Computed values

Q: What does LAK with a full core hole on r2SCAN geometries give for an O atom (neighbours Zn at 1.86 Å (which has 3 O), In at 2.19 Å (5 O), In at 2.28 Å (5 O), In at 2.47 Å (6 O); 3.86 Å from the defect) at an O vacancy (charge 0; the missing O was bonded to 3 In and 1 Ga; nearest metals In at 1.5 Å, In at 1.9 Å, Ga at 2.4 Å, In at 2.8 Å and Zn at 3.2 Å) in amorphous In-Ga-Zn oxide (In:Ga:Zn = 2:1:1) (1 eV broadening, energy scale calibrated to ZnO's measured peak) (remark: such values missed their lab check; a learned potential made the glass; includes a lasting rearrangement of the glass)?
A: The onset of the O K-edge absorption (where the cross-section reaches 0.25 Mb) is 531.43 eV, the centroid of the O K-edge absorption (over 528 to 548 eV) is 538.13 eV, the peak energy of the O K-edge absorption (1st of 3 peaks) is 533.3 eV, the peak energy of the O K-edge absorption (2nd of 3 peaks) is 536.6 eV and the peak energy of the O K-edge absorption (3rd of 3 peaks) is 544.0 eV.

Task: estimate the LAK with a full core hole on r2SCAN geometries result for an O atom (neighbours Ga at 1.85 Å (which has 4 O), Zn at 2.05 Å (5 O), In at 2.16 Å (5 O), Zn at 2.23 Å (4 O)) in a-InGaZnO$_4$ (quenched, defect-free, sample ID 4, 1 eV broadening applied, energy calibrant: measured ZnO peak) (remark: such values missed their lab check; a learned potential made the glass).
Answer: onset of the O K-edge absorption (where the cross-section reaches 0.25 Mb) 532.35 eV, centroid of the O K-edge absorption (over 528 to 548 eV) 538.27 eV, peak energy of the O K-edge absorption (1st of 2 peaks) 534.7 eV and peak energy of the O K-edge absorption (2nd of 2 peaks) 542.4 eV

Task: estimate the r2SCAN with half a core hole result for the mean spectrum of 8 random O atoms in a-In–Ga–Zn–O with cation ratio In:Ga:Zn = 3:1:1 (quenched, defect-free, sample ID 3, 1 eV broadening applied, energy calibrant: measured ZnO peak) (remark: such values missed their lab check; a learned potential made the glass).
Answer: onset of the O K-edge absorption (where the cross-section reaches 0.25 Mb) 531.70 eV, centroid of the O K-edge absorption (over 528 to 548 eV) 538.67 eV, peak energy of the O K-edge absorption (1st of 2 peaks) 533.7 eV and peak energy of the O K-edge absorption (2nd of 2 peaks) 538.6 eV

Task: estimate the r2SCAN with a full core hole result for an O atom (neighbours Ga at 1.86 Å (which has 4 O), In at 2.13 Å (5 O), In at 2.23 Å (5 O), In at 2.31 Å (6 O); 2.62 Å from the defect) at an O vacancy (charge +2; the missing O was bonded to 1 In and 2 Ga; nearest metals Ga at 2.0 Å, In at 2.4 Å, Ga at 2.6 Å, Zn at 2.6 Å and In at 3.2 Å) in a-In–Ga–Zn–O with cation ratio In:Ga:Zn = 1:2:1 (broadened by 1 eV, energy scale aligned to the experimental peak of ZnO) (remark: such values missed their lab check; a learned potential made the glass; includes a lasting rearrangement of the glass).
Answer: onset of the O K-edge absorption (where the cross-section reaches 0.25 Mb) 531.82 eV, centroid of the O K-edge absorption (over 528 to 548 eV) 538.99 eV, peak energy of the O K-edge absorption (1st of 2 peaks) 533.0 eV and peak energy of the O K-edge absorption (2nd of 2 peaks) 540.9 eV

Task: estimate the LAK with a full core hole on r2SCAN geometries result for an O atom (neighbours Ga at 1.86 Å (which has 4 O), Zn at 1.96 Å (4 O), In at 2.15 Å (6 O); 2.49 Å from the defect) at an O vacancy (charge +2; the missing O was bonded to 1 Ga and 3 Zn; nearest metals Zn at 2.1 Å, Ga at 2.3 Å, Zn at 2.5 Å, Zn at 2.6 Å and Zn at 3.1 Å) in a-In–Ga–Zn–O with cation ratio In:Ga:Zn = 1:3:6 (broadened by 1 eV, energy scale aligned to the experimental peak of ZnO) (remark: such values missed their lab check; a learned potential made the glass; includes a lasting rearrangement of the glass).
Answer: onset of the O K-edge absorption (where the cross-section reaches 0.25 Mb) 531.67 eV, centroid of the O K-edge absorption (over 528 to 548 eV) 538.51 eV, peak energy of the O K-edge absorption (1st of 2 peaks) 535.8 eV and peak energy of the O K-edge absorption (2nd of 2 peaks) 545.7 eV

Q: What does LAK with a full core hole on r2SCAN geometries give for an O atom (neighbours In at 2.10 Å (which has 6 O), In at 2.12 Å (6 O), In at 2.17 Å (6 O), In at 2.21 Å (5 O)) in a-In$_2$O$_3$ (quenched, defect-free, sample ID 1, 1 eV broadening applied, energy calibrant: measured ZnO peak) (remark: such values missed their lab check; a learned potential made the glass)?
A: The onset of the O K-edge absorption (where the cross-section reaches 0.25 Mb) is 531.94 eV, the centroid of the O K-edge absorption (over 528 to 548 eV) is 538.35 eV, the peak energy of the O K-edge absorption (1st of 2 peaks) is 533.7 eV and the peak energy of the O K-edge absorption (2nd of 2 peaks) is 539.4 eV.

Task: estimate the r2SCAN with half a core hole result for an O atom (of a hydroxyl; neighbours Zn at 2.16 Å (which has 4 O), In at 2.25 Å (5 O), Zn at 2.26 Å (5 O); H at 0.974 Å; 0.97 Å from the defect) at interstitial H (charge +1; as a hydroxyl; nearest metals Zn at 2.2 Å, Zn at 2.3 Å, In at 2.7 Å, In at 2.8 Å and Zn at 2.9 Å) in amorphous indium zinc oxide with an atomic In:Zn ratio of 1:3 (broadened by 1 eV, energy scale aligned to the experimental peak of ZnO) (remark: such values missed their lab check; a learned potential made the glass).
Answer: onset of the O K-edge absorption (where the cross-section reaches 0.25 Mb) 533.15 eV, centroid of the O K-edge absorption (over 528 to 548 eV) 539.35 eV, peak energy of the O K-edge absorption (1st of 2 peaks) 536.3 eV and peak energy of the O K-edge absorption (2nd of 2 peaks) 538.0 eV

Task: estimate the LAK with a full core hole on r2SCAN geometries result for an O atom (neighbours Ga at 1.83 Å (which has 4 O), Ga at 1.84 Å (4 O)) in a-In–Ga–Zn–O with cation ratio In:Ga:Zn = 1:3:2 (quenched, defect-free, sample ID 3, 1 eV broadening applied, energy calibrant: measured ZnO peak) (remark: such values missed their lab check; a learned potential made the glass).
Answer: onset of the O K-edge absorption (where the cross-section reaches 0.25 Mb) 531.79 eV, centroid of the O K-edge absorption (over 528 to 548 eV) 538.24 eV, peak energy of the O K-edge absorption (1st of 3 peaks) 533.6 eV, peak energy of the O K-edge absorption (2nd of 3 peaks) 536.0 eV and peak energy of the O K-edge absorption (3rd of 3 peaks) 539.5 eV

Q: What does r2SCAN with a full core hole give for an O atom (neighbours Ga at 1.82 Å (which has 4 O), Zn at 1.93 Å (4 O), In at 2.29 Å (6 O)) in a-In–Ga–Zn–O with cation ratio In:Ga:Zn = 1:1:2 (quenched, defect-free, sample ID 4, 1 eV broadening applied, energy calibrant: measured ZnO peak) (remark: such values missed their lab check; a learned potential made the glass)?
A: The onset of the O K-edge absorption (where the cross-section reaches 0.25 Mb) is 531.73 eV, the centroid of the O K-edge absorption (over 528 to 548 eV) is 538.27 eV, the peak energy of the O K-edge absorption (1st of 2 peaks) is 533.9 eV and the peak energy of the O K-edge absorption (2nd of 2 peaks) is 545.6 eV.

Q: What does r2SCAN with a full core hole give for an O atom (neighbours In at 2.08 Å (which has 6 O), In at 2.18 Å (6 O), In at 2.26 Å (6 O), In at 2.63 Å (5 O); 2.6 Å from the defect) at an O vacancy (charge 0; the missing O was bonded to 2 In and 1 Zn; nearest metals In at 1.7 Å, In at 1.9 Å, Zn at 2.1 Å, In at 3.4 Å and In at 3.5 Å) in amorphous In-Ga-Zn oxide (In:Ga:Zn = 10:1:1) (1 eV broadening, energy scale calibrated to ZnO's measured peak) (remark: such values missed their lab check; a learned potential made the glass; it may ionize in a larger cell)?
A: The onset of the O K-edge absorption (where the cross-section reaches 0.25 Mb) is 531.29 eV, the centroid of the O K-edge absorption (over 528 to 548 eV) is 538.17 eV, the peak energy of the O K-edge absorption (1st of 2 peaks) is 533.4 eV and the peak energy of the O K-edge absorption (2nd of 2 peaks) is 538.9 eV.

Q: What does LAK with a full core hole on r2SCAN geometries give for an O atom (neighbours Ga at 1.84 Å (which has 4 O), Ga at 1.90 Å (5 O), Zn at 1.96 Å (5 O)) in a-In–Ga–Zn–O with cation ratio In:Ga:Zn = 2:1:2 (quenched, defect-free, sample ID 3, 1 eV broadening applied, energy calibrant: measured ZnO peak) (remark: such values missed their lab check; a learned potential made the glass)?
A: The onset of the O K-edge absorption (where the cross-section reaches 0.25 Mb) is 532.63 eV, the centroid of the O K-edge absorption (over 528 to 548 eV) is 538.85 eV, the peak energy of the O K-edge absorption (1st of 4 peaks) is 534.6 eV, the peak energy of the O K-edge absorption (2nd of 4 peaks) is 536.5 eV, the peak energy of the O K-edge absorption (3rd of 4 peaks) is 542.3 eV and the peak energy of the O K-edge absorption (4th of 4 peaks) is 545.1 eV.

Q: What does LAK with a full core hole on r2SCAN geometries give for an O atom (neighbours In at 2.12 Å (which has 4 O), In at 2.19 Å (5 O), In at 2.26 Å (4 O), In at 2.46 Å (5 O); 2.33 Å from the defect) at an O vacancy (charge 0; the missing O was bonded to 4 In; nearest metals In at 1.5 Å, In at 2.1 Å, In at 2.2 Å, In at 2.6 Å and Zn at 3.7 Å) in a-In–Ga–Zn–O with cation ratio In:Ga:Zn = 5:1:6 (broadened by 1 eV, energy scale aligned to the experimental peak of ZnO) (remark: such values missed their lab check; a learned potential made the glass)?
A: The onset of the O K-edge absorption (where the cross-section reaches 0.25 Mb) is 530.72 eV, the centroid of the O K-edge absorption (over 528 to 548 eV) is 537.86 eV, the peak energy of the O K-edge absorption (1st of 3 peaks) is 532.5 eV, the peak energy of the O K-edge absorption (2nd of 3 peaks) is 535.4 eV and the peak energy of the O K-edge absorption (3rd of 3 peaks) is 538.1 eV.

Task: estimate the r2SCAN with a full core hole result for an O atom (neighbours In at 2.09 Å (which has 5 O), In at 2.09 Å (5 O), In at 2.15 Å (6 O); 2.42 Å from the defect) at an O vacancy (charge +2; the missing O was bonded to 3 In and 1 Ga; nearest metals Ga at 2.0 Å, In at 2.3 Å, In at 2.5 Å, In at 2.7 Å and In at 3.3 Å) in amorphous In-Ga oxide (In:Ga = 1:1) (1 eV broadening, energy scale calibrated to ZnO's measured peak) (remark: such values missed their lab check; a learned potential made the glass).
Answer: onset of the O K-edge absorption (where the cross-section reaches 0.25 Mb) 531.00 eV, centroid of the O K-edge absorption (over 528 to 548 eV) 538.05 eV, peak energy of the O K-edge absorption (1st of 3 peaks) 532.1 eV, peak energy of the O K-edge absorption (2nd of 3 peaks) 539.6 eV and peak energy of the O K-edge absorption (3rd of 3 peaks) 543.1 eV

Q: What does r2SCAN with a full core hole give for an O atom (neighbours Zn at 1.96 Å (which has 5 O), Zn at 1.97 Å (4 O), Zn at 2.04 Å (4 O), In at 2.17 Å (6 O)) in amorphous indium zinc oxide with an atomic In:Zn ratio of 1:1 (quenched, defect-free, sample ID 2, 1 eV broadening applied, energy calibrant: measured ZnO peak) (remark: such values missed their lab check; a learned potential made the glass)?
A: The onset of the O K-edge absorption (where the cross-section reaches 0.25 Mb) is 532.00 eV, the centroid of the O K-edge absorption (over 528 to 548 eV) is 538.62 eV, the peak energy of the O K-edge absorption (1st of 3 peaks) is 534.8 eV, the peak energy of the O K-edge absorption (2nd of 3 peaks) is 538.9 eV and the peak energy of the O K-edge absorption (3rd of 3 peaks) is 545.5 eV.

Q: What does LAK with a full core hole on r2SCAN geometries give for an O atom (neighbours Ga at 1.91 Å (which has 5 O), In at 2.23 Å (6 O), In at 2.25 Å (6 O), In at 2.36 Å (5 O)) in amorphous indium gallium oxide with an atomic In:Ga ratio of 3:1 (lower-energy rearrangement of defect-free quenched sample 1, with a broadening of 1 eV, photon energies calibrated to the peak measured for ZnO) (remark: such values missed their lab check; a learned potential made the glass)?
A: The onset of the O K-edge absorption (where the cross-section reaches 0.25 Mb) is 532.17 eV, the centroid of the O K-edge absorption (over 528 to 548 eV) is 537.96 eV, the peak energy of the O K-edge absorption (1st of 2 peaks) is 534.0 eV and the peak energy of the O K-edge absorption (2nd of 2 peaks) is 537.0 eV.

Q: What does LAK with a full core hole on r2SCAN geometries give for an O atom (neighbours Ga at 1.88 Å (which has 5 O), Ga at 1.94 Å (5 O), Zn at 2.13 Å (6 O), In at 2.49 Å (6 O)) in a-In–Ga–Zn–O with cation ratio In:Ga:Zn = 4:1:1 (quenched, defect-free, sample ID 2, 1 eV broadening applied, energy calibrant: measured ZnO peak) (remark: such values missed their lab check; a learned potential made the glass)?
A: The onset of the O K-edge absorption (where the cross-section reaches 0.25 Mb) is 532.42 eV, the centroid of the O K-edge absorption (over 528 to 548 eV) is 538.58 eV, the peak energy of the O K-edge absorption (1st of 3 peaks) is 534.7 eV, the peak energy of the O K-edge absorption (2nd of 3 peaks) is 539.0 eV and the peak energy of the O K-edge absorption (3rd of 3 peaks) is 544.6 eV.

Task: estimate the LAK with a full core hole on r2SCAN geometries result for an O atom (of a hydroxyl; neighbours Ga at 1.96 Å (which has 4 O), In at 2.27 Å (6 O), In at 2.30 Å (6 O); H at 1.001 Å; 1.0 Å from the defect) at interstitial H (charge +1; as a hydroxyl; nearest metals Zn at 2.4 Å, In at 2.6 Å, Ga at 2.6 Å, In at 2.8 Å and In at 3.1 Å) in a-In–Ga–Zn–O with cation ratio In:Ga:Zn = 5:1:3 (broadened by 1 eV, energy scale aligned to the experimental peak of ZnO) (remark: such values missed their lab check; a learned potential made the glass).
Answer: onset of the O K-edge absorption (where the cross-section reaches 0.25 Mb) 533.90 eV, centroid of the O K-edge absorption (over 528 to 548 eV) 539.48 eV, peak energy of the O K-edge absorption (1st of 2 peaks) 536.1 eV and peak energy of the O K-edge absorption (2nd of 2 peaks) 539.6 eV

Q: What does LAK with a full core hole on r2SCAN geometries give for an O atom (neighbours Zn at 1.92 Å (which has 4 O), Zn at 2.08 Å (4 O), In at 2.17 Å (6 O), In at 2.24 Å (5 O); 1.94 Å from the defect) at an O vacancy (charge +2; the missing O was bonded to 2 In and 1 Zn; nearest metals Zn at 2.0 Å, In at 2.3 Å, In at 2.6 Å, Ga at 3.2 Å and Zn at 3.3 Å) in a-In–Ga–Zn–O with cation ratio In:Ga:Zn = 3:1:2 (broadened by 1 eV, energy scale aligned to the experimental peak of ZnO) (remark: such values missed their lab check; a learned potential made the glass)?
A: The onset of the O K-edge absorption (where the cross-section reaches 0.25 Mb) is 531.73 eV, the centroid of the O K-edge absorption (over 528 to 548 eV) is 538.28 eV, the peak energy of the O K-edge absorption (1st of 3 peaks) is 534.1 eV, the peak energy of the O K-edge absorption (2nd of 3 peaks) is 537.4 eV and the peak energy of the O K-edge absorption (3rd of 3 peaks) is 544.4 eV.